compound; space group; system; functional; remark; result
Ru(0001)-(1×1)-H with H in all fcc hollows; -; "F atom (in C2H2F3O2; bonded to C; one of 3 alike) of reacted CF3COOH (turned into C2H2F3O2 (with H from the slab, on Ru)), surface coverage 0.99 nm⁻²"; RPBE ΔSCF on r²SCAN+rVV10 geometries; "not checked against measurements; other products may be lower"; core-level F 1s binding-energy shift (relative to F bonded to C in gaseous CF3COOH, after adding the adsorbate-free surface's work function) -1.83 eV
bare Si(100), with buckled dimers (p(2×2)); -; "F atom (bonded to Si of the surface; one of 2 alike) of reacted XeF2 (split into Xe (with no bond to the surface) and 2 × F (on Si)), coverage 0.85 per nm²"; HSE06 ΔSCF on r²SCAN+rVV10 geometries; "not checked against measurements; other products may be lower"; core-level F 1s binding-energy shift (relative to F bonded to Xe in gaseous XeF2) -0.90 eV
clean (-111) face of HfO2 in the monoclinic phase; -; F atom (bonded to S, and to Hf of the surface) of intact adsorbed SF6, surface coverage 0.76 nm⁻²; PBEsol ΔSCF on r²SCAN+rVV10 geometries; "not checked against measurements; less sure, as electrons probably drifted into a level that the hole pulls down"; core-level F 1s binding-energy shift (relative to F bonded to S in gaseous SF6) -0.83 eV
AlN(0001) with 0.75 ML NH2 and 0.25 ML NH3 together capping every top Al atom; -; "F atom (bonded to Al of the surface; accepting an H bond from F, accepting 2 H bonds from N) of reacted F2 (split into HF (with H from the slab, with no bond to the surface) and F (on Al)), surface coverage 1.00 nm⁻²"; HSE06 ΔSCF on r²SCAN+rVV10 geometries; "not checked against measurements; the slab has an unscreened polarization field; other products may be lower"; core-level F 1s binding-energy shift (relative to F bonded to F in gaseous F2) -7.23 eV
α-cristobalite SiO2(101) slab with single (Q3) silanols at a coverage of 4.9 nm⁻²; -; "F atom (in F5W; bonded to W; accepting an H bond from O; one of 5 alike) of the adsorbed product of the step O-H* + WF6 → O-WF5* + HF, surface coverage 0.61 nm⁻²"; PBEsol ΔSCF on r²SCAN+rVV10 geometries; "not checked against measurements; the product may have lower forms; less sure, as electrons probably drifted into a level that the hole pulls down"; core-level F 1s binding-energy shift (relative to F bonded to W in gaseous WF6) -1.27 eV
alpha-Al2O3; R-3c; F on O's site next to Zn on Al's site, charge 0, atom: F with 3 Al at 1.89 to 2.15 Å and 1 Zn at 2.36 Å, part of the defect; r²SCAN ΔSCF; such values missed their lab check, which had only other elements; "core-level F 1s binding-energy shift (relative to F on O's site at charge +1) -0.75 eV; initial-state part of the F 1s shift (relative to F on O's site at charge +1) -0.77 eV; final-state (screening) part of the F 1s shift (relative to F on O's site at charge +1) 0.02 eV"
clean NiSi(010) (Pnma setting, b the shortest axis); -; F atom (bonded to Si of the surface) of reacted SiMe3F (split into C3H9Si (on Si) and F (on Si)), surface coverage 0.89 nm⁻²; PBEsol ΔSCF on r²SCAN+rVV10 geometries; "not checked against measurements; the thin slab distorts; the surface is metastable, as it has a lower form; other products may be lower"; core-level F 1s binding-energy shift (relative to F bonded to Si in gaseous SiMe3F, after adding the adsorbate-free surface's work function) -1.96 eV
uncovered (111) face of iridium; -; "F atom (bonded to Ir of the surface; one of 2 alike) of reacted NF3 (split into FN (on Ir) and 2 × F (on Ir)), surface coverage 0.98 nm⁻²"; RPBE ΔSCF on r²SCAN+rVV10 geometries; "not checked against measurements; other products may be lower"; core-level F 1s binding-energy shift (relative to F bonded to N in gaseous NF3, after adding the adsorbate-free surface's work function) -7.38 eV
bare W(110); -; F atom (bonded to Si) of intact adsorbed SiF4, coverage 0.88 per nm²; r²SCAN ΔSCF on r²SCAN+rVV10 geometries; "not checked against measurements; partly dissociated, with a bond stretched by over 18%; at best metastable, as a reacted form is lower"; "core-level F 1s binding-energy shift (relative to F bonded to Si in gaseous SiF4, after adding the adsorbate-free surface's work function) -3.96 eV; initial-state part of the F 1s shift (relative to F bonded to Si in gaseous SiF4, after adding the adsorbate-free surface's work function) -1.27 eV; final-state (screening) part of the F 1s shift (relative to F bonded to Si in gaseous SiF4, after adding the adsorbate-free surface's work function) -2.69 eV"
clean (001) face of TiSi2 in the C54 structure; -; "F atom (bonded to C, and to Ti of the surface; F-C 1.57 Å, F-surface Ti 2.10 Å; one of 2 alike) of intact adsorbed hexafluorobutadiene, surface coverage 0.64 nm⁻²"; r²SCAN ΔSCF on r²SCAN+rVV10 geometries; "not checked against measurements; the thin slab distorts; the surface is metastable, as it has a lower form; at best metastable, as a reacted form is lower"; "core-level F 1s binding-energy shift (relative to F bonded to C in gaseous C4F6, 1.35 Å from its heavy neighbour, after adding the adsorbate-free surface's work function) -4.31 eV; initial-state part of the F 1s shift (relative to F bonded to C in gaseous C4F6, 1.35 Å from its heavy neighbour, after adding the adsorbate-free surface's work function) -0.27 eV; final-state (screening) part of the F 1s shift (relative to F bonded to C in gaseous C4F6, 1.35 Å from its heavy neighbour, after adding the adsorbate-free surface's work function) -4.04 eV"
GaN; -; As–F complex (As_N–F_N), charge 0, atom: F with 3 Ga at 1.92 to 2.46 Å, part of the defect; HSE06 ΔSCF on r²SCAN geometries; such values missed their lab check, which had only other elements; core-level F 1s binding-energy shift (relative to F on N's site at charge +2) -1.86 eV
uncovered (111) face of copper; -; F atom (bonded to C) of intact adsorbed CF, surface coverage 1.14 nm⁻²; PBEsol ΔSCF on r²SCAN+rVV10 geometries; not checked against measurements; core-level F 1s binding-energy shift (relative to F bonded to H in gaseous HF, after adding the adsorbate-free surface's work function) -3.37 eV
clean amorphous InGaZnO4 surface; -; F atom (bonded to Xe, and to Ga of the surface) of intact adsorbed XeF2, surface coverage 0.86 nm⁻²; r²SCAN ΔSCF on r²SCAN+rVV10 geometries; "not checked against measurements; one small patch, and a learned potential made the glass; at best metastable, as a reacted form is lower; less sure, as electrons probably drifted into a level that the hole pulls down"; "core-level F 1s binding-energy shift (relative to F bonded to Xe in gaseous XeF2) -0.16 eV; final-state (screening) part of the F 1s shift (relative to F bonded to Xe in gaseous XeF2) -2.04 eV"
Mo(110)-(2×1) with 0.5 ML of O in threefold hollow sites; -; "F atom (bonded to Mo, and to 2 Mo of the surface; one of 2 alike) of intact adsorbed MoF6, surface coverage 0.89 nm⁻²"; RPBE ΔSCF on r²SCAN+rVV10 geometries; "not checked against measurements; partly dissociated, with a bond stretched by over 18%; at best metastable, as a reacted form is lower; a bond of the surface opens"; core-level F 1s binding-energy shift (relative to F bonded to Mo in gaseous MoF6, after adding the adsorbate-free surface's work function) -3.40 eV
4H-SiC; -; B–F complex (B_Si–F_C), 4H polytype, charge 0, on the C site with 4 Si at 1.89 Å and the Si site with 4 C at 1.89 to 1.90 Å, atom: F with 1 Si at 1.64 Å, part of the defect; PBEsol ΔSCF on r²SCAN geometries; such values missed their lab check, which had only other elements; core-level F 1s binding-energy shift (relative to F on C's site at charge +1) -1.66 eV
pristine CoSi2(111) terminated by a complete Si–Co–Si triple layer; -; "F atom (in C2F3O; bonded to C; one of 3 alike) of reacted CF3COOH (split into OH (on Co and Si) and C2F3O (on Co and Si)), surface coverage 0.91 nm⁻²"; PBEsol ΔSCF on r²SCAN+rVV10 geometries; "not checked against measurements; other products may be lower"; core-level F 1s binding-energy shift (relative to F bonded to C in gaseous CF3COOH, after adding the adsorbate-free surface's work function) -2.19 eV